Simulation summary

Calculations on the removal of one surface atom as Au(g) on Au(111) surface carrying 13.7 adsorbed oxygen atoms per nm², with no termination before adsorption (surface area of 0.87 nm² per cell) with r²SCAN+rVV10 (remark: not checked against measurements; a rebuilt layer, which a real surface needn't reach; an upper bound) yield a lowest removal energy found among the sites, with any ligands supplied by the surface of 4.50 eV.